Calculated properties

At the r2SCAN+SOC level, CsPbTaO4 [No. 11] shows a spin splitting of the valence band of 0.00 meV, a valence-band spin-splitting coefficient α of 0.00 eV Å, a conduction band spin-splitting energy of 0.00 meV and a CB spin-splitting coefficient α of 0.00 eV Å.